compound & system & method & remark & result \\
\hline
detachment of PF$_{3}$ from surface-bound Rh(PF$_{3}$), with both PF$_{3}$ and Rh staying adsorbed, on Rh(100) & - & RPBE//rev-vdW-DF2 & a ligand is bound by another atom than usual; the saddle is mainly another motion than the bond's breaking & activation energy from the adsorbed reactant 0.02 eV \\
reaction Ru(C6H6)(tmm)* → Ru(cyclo[CCHCHCHCHCH])(tmm)* + H* on Ru(0001) precovered with 7.5 CO per nm² & 1.59 nm² cell, tmm: trimethylenemethane & RPBE//rev-vdW-DF2 & the reactant is unbound in this method, so this means little & activation energy from the adsorbed reactant 0.69 eV \\
dissociation of adsorbed Al(C$_{2}$H$_{5}$)$_{2}$Cl into adsorbed Al(C$_{2}$H$_{5}$)Cl and C$_{2}$H$_{5}$ on the Al-terminated NiAl(100) surface & - & RPBE//rev-vdW-DF2 & - & activation energy from the adsorbed reactant 0.17 eV; apparent activation energy relative to the gas-phase reactant -0.79 eV \\
the reaction SiHCl3* → SiCl3* + H* on Si-terminated NbSi2(10-12) precovered with 9.1 Cl per nm² & 1.53 nm² cell & r²SCAN+rVV10//rev-vdW-DF2 & the same calculation in rev-vdW-DF2 missed its lab check on clean surfaces' barriers; the surface itself rearranges; the layer rearranges into a lower form than its reference; an adsorbed state may be short-lived; the layer has a lower arrangement that the search missed; counts from the reactant's rearranged layer; the top may be too high, as its layer is in a higher form than the reactant's; the search may have missed a lower arrangement of the layer; may include a further rebuilding of the surface & activation energy from the adsorbed reactant 1.89 eV \\
(CH$_{3}$)$_{3}$CNH$_{2}$* dissociation to (CH$_{3}$)$_{3}$CNH* + H* on I/Mo(110) with 5.3 I atoms/nm² & A = 1.12 nm² & rev-vdW-DF2 & this method missed its lab check on clean surfaces' barriers; the layer rearranges into a higher form than its reference, and a lower one may exist & activation energy from the adsorbed reactant 0.97 eV; ΔE$_{a}$,app (covered − clean), with gas-phase reference states 0.92 eV \\
cleavage of hydrogen from surface-bound AlHCl2, with AlCl2 and H both staying adsorbed, on Ni2Al3(10-11) terminated by aluminum & - & RPBE//rev-vdW-DF2 & - & activation energy from the adsorbed reactant 0.34 eV; apparent activation energy relative to the gas-phase reactant -1.35 eV \\
the reaction CHC(O)O* → CO2* + CH* on Pt(111) & - & rev-vdW-DF2 & this method missed its lab check & activation energy from the adsorbed reactant 0.70 eV \\
Ir(cyclo[CCH$_{2}$CH$_{2}$CHCHCH$_{2}$CH$_{2}$CH])(EtCp)(a) → Ir(EtCp)(a) + cyclo[CCH$_{2}$CH$_{2}$CHCHCH$_{2}$CH$_{2}$CH](a) on the Ir(211) facet & - & optB88-vdW//rev-vdW-DF2 & the same calculation in rev-vdW-DF2 missed its lab check; an adsorbate's ring lies on the surface, and has nearly left its metal; the saddle has no imaginary mode on a rigid slab & activation energy from the adsorbed reactant 0.24 eV \\
surface step TaF_ads → Ta_ads + F_ads on TaSi$_{2}$(10$\bar{1}$2) (Si-terminated) with 3.9 Cl per nm² preadsorbed & A = 1.53 nm² & RPBE//rev-vdW-DF2 & - & activation energy from the adsorbed reactant 1.27 eV; ΔE$_{a}$,app (covered − clean), with gas-phase reference states 0.22 eV \\
dissociation of adsorbed CH$_{2}$NC into adsorbed CH$_{2}$ and CN on the Si-terminated Mo$_{5}$Si$_{3}$(110) surface & - & optB88-vdW//rev-vdW-DF2 & the same calculation in rev-vdW-DF2 missed its lab check & activation energy from the adsorbed reactant 1.15 eV \\
CHOH* → COH* + H* on Al/Cu-terminated η2-CuAl(001) (axes b < c < a) & - & r²SCAN+rVV10//rev-vdW-DF2 & the same calculation in rev-vdW-DF2 missed its lab check & activation energy from the adsorbed reactant 1.70 eV \\
dissociation of adsorbed CH$_{3}$OH into adsorbed CH$_{3}$O and adsorbed H on the Si-terminated (021) surface of ZrSi$_{2}$ (c < a < b setting) & - & RPBE//rev-vdW-DF2 & - & activation energy from the adsorbed reactant 0.43 eV; apparent activation energy relative to the gas-phase reactant 0.24 eV \\
the reaction cyclo[CCCCHCH]* → CCHCHCC* on Al-terminated D023-ZrAl3(110) & - & optB88-vdW//rev-vdW-DF2 & the same calculation in rev-vdW-DF2 missed its lab check & activation energy from the adsorbed reactant 0.86 eV \\
reaction Si2Cl6* → SiCl2SiCl3* + Cl* on Si-terminated PtSi(011) (axes b < a < c) precovered with 3.8 CH2CHCH2 per nm² & A = 1.58 nm² & rev-vdW-DF2 & this method missed its lab check on clean surfaces' barriers; the barrier may be too high, as the path starts above the reactants' lowest state; the barrier may be too low, as DFT didn't follow the whole path & activation energy from the adsorbed reactant 1.22 eV; apparent activation energy relative to the gas-phase reactant 0.61 eV \\
the reaction Al(C2H5)3* → Al(C2H5)2* + C2H5* on Al/Co-terminated CoAl(110) precovered with 4.4 C2H5 per nm² & 0.91 nm² cell & optB88-vdW//rev-vdW-DF2 & the same calculation in rev-vdW-DF2 missed its lab check on clean surfaces' barriers; an adsorbed state may be short-lived; it may split as it lands; the layer rearranges into a higher form than its reference, and a lower one may exist; getting through the layer probably has a higher barrier & activation energy from the adsorbed reactant 0.63 eV \\
reaction Ru(acac)(CO)* → Ru(CO)* + acac* on Al/Ru-terminated RuAl(110) & acac: acetylacetonate & r²SCAN+rVV10//rev-vdW-DF2 & the same calculation in rev-vdW-DF2 missed its lab check; the saddle has no imaginary mode on a rigid slab; the slab's lower magnetic state isn't used & activation energy from the adsorbed reactant 0.87 eV \\
hydrogen loss from adsorbed CH$_{2}$CHCHC (CH$_{2}$CHCHC* → CHCHCHC* + H*) on the Si/Ti-terminated C54-TiSi$_{2}$(131) slab with bulk axes a < b < c & - & optB88-vdW//rev-vdW-DF2 & the same calculation in rev-vdW-DF2 missed its lab check; the barrier may be far too high, as the path may not begin at the reactant's lowest pose & activation energy from the adsorbed reactant 1.21 eV \\
AlH(CH$_{3}$)$_{2}$(ads) → Al(CH$_{3}$)$_{2}$(ads) + H(ads) on Al-terminated Al$_{3}$Ta(110), CH$_{3}$O-precovered at 8.6 nm⁻² & A = 1.4 nm² & r²SCAN+rVV10//rev-vdW-DF2 & the same calculation in rev-vdW-DF2 missed its lab check on clean surfaces' barriers; the surface itself rearranges; the layer rearranges into a higher form than its reference, and a lower one may exist; an adsorbed state may be short-lived; the layer has a lower arrangement that the search missed; the barrier may be too low, as DFT didn't follow the whole path & activation energy from the adsorbed reactant 0.52 eV \\
reaction Hf(cyclo[CCHCHCHCH])Cp(NH)* → HfCp(NH)* + cyclo[CCHCHCHCH]* on Hf/N-terminated HfN(100) & - & rev-vdW-DF2 & this method missed its lab check & activation energy from the adsorbed reactant 1.22 eV \\
dissociation of adsorbed Ta(CH$_{3}$)(NH)Cl to adsorbed Ta(CH$_{3}$)Cl and NH on N-terminated ε-TaN(10$\bar{1}$1) & - & rev-vdW-DF2 & this method missed its lab check; the saddle has no imaginary mode on a rigid slab & activation energy from the adsorbed reactant 0.92 eV \\
decomposition of SiClI$_{2}$* into SiI$_{2}$* and Cl* over the Mo/Si-terminated (110) facet of MoSi$_{2}$ in its tetragonal phase & - & r²SCAN+rVV10//rev-vdW-DF2 & the same calculation in rev-vdW-DF2 missed its lab check & activation energy from the adsorbed reactant 0.57 eV \\
formation of Cl* and Si* from SiCl* on a CoSi$_{2}$(110) slab whose termination exposes both Co and Si atoms & - & rev-vdW-DF2 & this method missed its lab check & activation energy from the adsorbed reactant 0.95 eV \\
CH$_{2}$CHCH* → CHCHCH* + H* on θ-CuAl$_{2}$(101) (Al/Cu-terminated) & - & rev-vdW-DF2 & this method missed its lab check; the surface itself rearranges & activation energy from the adsorbed reactant 1.17 eV \\
bond cleavage in AlH(CH$_{3}$)$_{2}$* yielding Al(CH$_{3}$)$_{2}$* and H* on the Al/Rh-terminated (110) facet of RhAl decorated with Rh adatoms at 15.8 nm⁻² & A = 1.01 nm² & r²SCAN+rVV10//rev-vdW-DF2 & the same calculation in rev-vdW-DF2 missed its lab check on clean surfaces' barriers; a bond is so stretched that an adsorbate may be little more than its pieces; a pose with a barely broken bond is lower; an adsorbed state may be short-lived; it may split as it lands; the top lies below the separated reactants or products & activation energy from the adsorbed reactant 0.05 eV \\
bond-breaking step that turns adsorbed SiH$_{2}$N(CH$_{3}$)$_{2}$ into adsorbed SiHN(CH$_{3}$)$_{2}$ plus hydrogen adatom on Si/Ti-terminated Ti$_{5}$Si$_{3}$(0001) & - & r²SCAN+rVV10//rev-vdW-DF2 & the same calculation in rev-vdW-DF2 missed its lab check; run without spin, with rev-vdW-DF2's change with spin added; the program warned about an electronic state & activation energy from the adsorbed reactant 0.53 eV \\
the reaction MoI4* → MoI3* + I* on Si-terminated Mo3Si(110) precovered with 8.9 Si per nm² & 1.35 nm² cell & rev-vdW-DF2 & this method missed its lab check on clean surfaces' barriers & activation energy from the adsorbed reactant 0.13 eV; apparent activation energy relative to the gas-phase reactant -2.73 eV; ΔE$_{a}$,app (covered − clean), with gas-phase reference states 1.05 eV \\
the reaction TiCpCl3* → TiCl3* + (Cp)* on Al-terminated γ-TiAl(110) precovered with 6.6 H per nm² & 1.37 nm² cell & RPBE//rev-vdW-DF2 & the layer rearranges into a lower form than its reference; counts from the reactant's rearranged layer; the top may be too high, as its layer is in a higher form than the reactant's; DFT didn't follow the whole path & activation energy from the adsorbed reactant 1.31 eV \\
reaction Co(Me-amd)2* → Co(Me-amd)* + Me-amd* on Co/Si-terminated CoSi(100) precovered with 2.6 N(CH3)2 per nm² & 1.56 nm² cell, Me-amd: N,N'-dimethylacetamidinate & optB88-vdW//rev-vdW-DF2 & the same calculation in rev-vdW-DF2 missed its lab check on clean surfaces' barriers; a lower path may have been missed; DFT didn't follow the whole path & activation energy from the adsorbed reactant 0.26 eV; apparent activation energy relative to the gas-phase reactant -2.63 eV \\
W(C$_{2}$H$_{5}$)F* fragmentation step giving WF* + C$_{2}$H$_{5}$* on an W(110) slab & - & r²SCAN+rVV10//rev-vdW-DF2 & the same calculation in rev-vdW-DF2 missed its lab check & activation energy from the adsorbed reactant 0.83 eV \\